Computed values

compound; system; method; remark; result
gas-phase dissociative electron attachment e⁻ + NbCl5(NCMe) → NbCl5⁻ + MeCN; NCMe: acetonitrile; r²SCAN-D4//ωB97X-D3(BJ); not checked against measurements; Eth (thermochemical, 0 K) -2.21 eV
clean TiN(100) surface; "surface Ti atom (bonded to 5 N, and to I of the adsorbate; level with the adsorbate-free surface's top heavy atom) beside reacted HI (split into I (on Ti) and H (on Ti)), coverage = 0.86/nm2"; r²SCAN ΔSCF on r²SCAN+rVV10 geometries; "its lab check passed, but had no case like this; other products may be lower"; "EB(Ti 2p3/2) − EB(substrate Ti 2p3/2) 0.35 eV; Ti 2p3/2 XPS shift due to initial-state effects, measured from the substrate's own peak 0.45 eV; final-state contribution to the Ti 2p3/2 core-level shift relative to the substrate peak -0.10 eV"
(001)-oriented polar orthorhombic Hf0.5Zr0.5O2 (space group Pca2_1) between short-circuited oxygen-terminated RuO2(100) electrodes; 8 cation planes thick, ordered alloy, rutile RuO2 strained to fit the film, abrupt single-domain model, polarization counted from cubic fluorite, with 1/2 O removed and 1/2 F added for each outermost cation at its top interface, polarized away from the top interface, at the interface that the polarization points toward; r²SCAN+rVV10; "not checked against measurements; the film reconstructed here"; "areal density of contacts between zirconium in the film and ruthenium in the electrode 7.6 per nm²; shortest Zr(film)–Ru(electrode) distance 2.93 angstrom; average Zr–Ru contact length (Zr in the film, Ru in the electrode) 3.22 angstrom"
TMIn precursor adsorbed on a bare (100)-oriented ZrN substrate; coverage 0.73 per nm², reacted: split into InC2H6 (on N and Zr) and CH3 (on Zr), 1 In-C bond opened; rev-vdW-DF2; "the same calculation in r2SCAN+rVV10 missed its lab check; other products may be lower"; reactive chemisorption energy, gas-phase reference (negative = exothermic) -1.75 eV
a-InGaZnO (In:Ga:Zn = 2:3:1); "O atom (bonded to 1 In and 2 Ga; 3.23 Å from the defect) at an O vacancy holding two H (charge +2; as one H on metal and a hydroxyl; the missing O was bonded to 2 In and 2 Ga; nearest metals Ga at 1.9 Å, Ga at 2.4 Å, In at 2.5 Å, In at 3.0 Å and In at 3.4 Å)"; DFT (r2SCAN); "not checked against measurements; a learned potential made the glass; without the cell's charged background, about 0.2 eV higher per unit of positive charge; with the core hole its sign may differ"; "initial-state chemical shift of the O 1s binding energy from its mean in the defect-free film 0.20 eV; change in the atom's initial-state O 1s binding energy on introducing the defect 0.02 eV"
the reaction NH3* → NH2* + H* on Mo(110) precovered with 1.8 CH2CHCHCH2 per nm²; 1.12 nm² cell; harmonic transition-state theory on RPBE//rev-vdW-DF2; "the layer has a lower arrangement that the search missed; any barrier to entering the layer is left out"; log10 of the reactive sticking coefficient at 300 °C, neglecting site blocking by the layer -6.1
the reaction Ir(EtCp)(chd)* + H* → Ir(chd)* + EtCpH* on Ir(100); EtCpH: 1-ethylcyclopentadiene, chd: 1,3-cyclohexadiene; rev-vdW-DF2; "this method missed its lab check; an adsorbed state has a lower form, perhaps behind a barrier; only an estimate, as no saddle converged"; reaction barrier referenced to the separately adsorbed reactants 0.13 eV
indium zinc oxide (amorphous, 5 In per 1 Zn); "In atom (bonded to 5 O; 3.42 Å from the defect) at interstitial H (charge -1; as H on metal; nearest metals Zn at 1.7 Å, In at 1.9 Å, In at 2.3 Å, In at 3.1 Å and In at 3.4 Å)"; DFT (r2SCAN); "not checked against measurements; a learned potential made the glass; usually not the lowest form at this charge; without the cell's charged background, about 0.2 eV higher per unit of positive charge; with the core hole its sign may differ"; "initial-state chemical shift of the In 1s binding energy from its mean in the defect-free film -0.06 eV; change in the atom's initial-state In 1s binding energy on introducing the defect -0.01 eV"
(Sc, W) co-doped monoclinic HfO2 (P21/c) with 12.5% Sc and 6.25% W on the cation sites; unstressed, disorder represented by a single Hf26Sc4W2O64 quasirandom cell; r²SCAN+rVV10; not checked against measurements; energy relative to the polar orthorhombic Pca2_1 phase -53.0 meV per formula unit
clean GaAs(110) under +3.0% biaxial strain; neutral In atom on Ga's site, lateral cell area of 1.44 nm²; r²SCAN+rVV10; -; "avg. In-host bond length (top atomic layer) 2.61 angstrom; average bond distance ⟨r⟩ to the surrounding host atoms for In in the second atomic plane 2.65 angstrom; mean In–host bond length d_avg at a site in the third atomic layer 2.63 angstrom; mean length of the In atom's bonds to the host in the fourth atomic layer 2.62 angstrom; mean In-host bond distance (In in the 6th atomic layer) 2.62 angstrom"
a-InGaZnO (In:Ga:Zn = 2:1:1); "O atom (neighbours Ga at 1.89 Å (which has 4 O), In at 2.14 Å (5 O), In at 2.15 Å (5 O); 2.33 Å from the defect) at an O vacancy with one H 3.7 Å away (charge -1; as H on metal; the missing O was bonded to 1 In, 1 Ga and 1 Zn; the metals nearest to the vacant site are In at 2.2 Å, In at 2.6 Å, Ga at 3.3 Å, Zn at 3.6 Å and Ga at 3.8 Å)"; LAK on r²SCAN geometries; "such values missed their lab check; a learned potential made the glass; it may ionize in a larger cell; metals trap two of the electrons, and in HSE06 such forms are almost never as stable as charge +1; includes a lasting rearrangement of the glass"; "¹⁷O quadrupolar coupling constant C_Q 5.60 MHz; quadrupole asymmetry parameter η 0.49"
Al(iPr-amd) adsorbed on Al/Cu-terminated θ-CuAl2(101); iPr-amd: N,N'-diisopropylacetamidinate; r²SCAN+rVV10//rev-vdW-DF2; the same calculation in rev-vdW-DF2 missed its lab check; E_f (vs. Al(s), CH4(g), NH3(g), H2(g)) 5.82 eV